orthorhombic Cu₇Ge in Immm, No. 71 by PET-MAD-S 1.6 (machine-learned potential) => atomic volume 12.0 A^3/atom
tetragonal AlRu₃Ta₂ in P4/mmm, No. 123 by r²SCAN+SOC => mean density of states in a window of roughly ±0.2 eV centred on E_F 0.759 states/eV per atom
BiSb₃SeTe₅, Mg_Sb (site 2 of 3) in a sheet, 1 in 6 by r2SCAN (remark: doubtful) => work function φ 5.36 eV
orthorhombic In₄TlI₅ (100) surface in Immm, No. 71, 9.6 Å film by HSE06 => valence band maximum below the vacuum level 5.34 eV
tetragonal CrLiKO₄ in I4̄, No. 82, Ta_Cr, 1 in 4 by PBEsol => total spin moment per cell 1 Bohr magnetons
orthorhombic Al₂GaAg₃ (010) surface in Pmmn, No. 59, 8.7 Å film by HSE06 (remark: doubtful: it includes the strain energy of another functional's geometry) => surface energy per unit area 0.92 J/m^2
cubic CoMg in Fd3̄m, No. 227, Vac_Mg (q = 0), 24-atom cell by r2SCAN (remark: doubtful: the cells may differ in a second way, such as a distortion that only some of them made, so their differences needn't come from the stated change) => mean density of states in a window of roughly ±0.4 eV centred on E_F 0.634 states/eV per atom, spin polarisation near the Fermi level -44.33 %
trigonal TiBaP₂O₈ in P3̄, No. 147 by r2SCAN => heat of formation -3.02 eV per atom
tetragonal Pd₈Pt₄ZrHf₃ in I4/mmm, No. 139 by PET-OMAD-S (machine-learned potential) => polycrystalline transverse sound velocity 2.534 km s⁻¹, Debye temperature from elastic constants 336.8 K
Hf4Bi5Sb3 in Fmm2 by PBEsol => atomic volume 25.2 A^3/atom
trigonal PdCsO₆I in P312, No. 149 by r2SCAN => atomic volume 17.6 A^3/atom
orthorhombic Ni₄MnCr in Amm2, No. 38 by PBEsol (remark: doubtful: the cell and its end members may not have kept one structure) => mixing energy relative to CrNi₅ and CrMn₅ in the Amm2 structure -1.053 meV per atom
ZrPt2S6 in C2/m by rVV10 (remark: without LO-TO splitting) => top zone-centre optical mode 327 cm-1
rhombohedral RhKF₆ in R3̄, No. 148 by HSE12s => magnetic moment per atom 0.25 Bohr magnetons per atom
tetragonal CaBa₃F₈ in I4/mmm, No. 139, Vac_F (q = 0), 24-atom cell, from the pure elements by r2SCAN => defect formation enthalpy ΔH_f 6.77 eV
trigonal FeNaO₆I (112̄0) surface in P312, No. 149, 10.0 Å film by PBEsol => EA 6.35 eV
LiH₂N, 2D form by LDA => valence band maximum below the vacuum level 4.56 eV
Li2O in Fm-3m, Al substituting for Li, 1 in 32 by r2SCAN (remark: doubtful) => volume change per atom 4.317 %
trigonal W₂STe₃ in P3̄m1, No. 164, Mo_W (next to 6 Te), 1 in 12 by rVV10 => calculated energy gap between occupied and unoccupied states 0.000 eV
calcium metal, (0001) surface slab, about 13 Å thick, with Sr for the outermost Ca by HISS+SOC => work function φ 3.09 eV
Cd₂MgCl₆, Vac_Cl (q = 0) (next to 1 Cd and 2 Mg) in a sheet, 27-atom cell by HSE06 (remark: doubtful) => valence band maximum below the vacuum level 5.53 eV
monoclinic ZrHf₄S₈Te₂ in C2/m, No. 12, 2D form, 1 layer by rVV10 => valence band maximum below the vacuum level 5.17 eV
Rh4CoNi5 in C2/m, (100) surface, 12.8 Å film by LDA => mean density of states in a window of roughly ±0.2 eV centred on E_F 1.860 states/eV per atom, spin polarisation near the Fermi level -19.83 %, max. atomic spin moment m_s 1.590 Bohr magnetons
trigonal Ga₂Fe₆B in P31m, No. 157 by PBEsol+DMFT => largest long-lived d-shell local moment in the paramagnetic state 1.868 Bohr magnetons, largest instantaneous d-shell moment m_inst 2.355 Bohr magnetons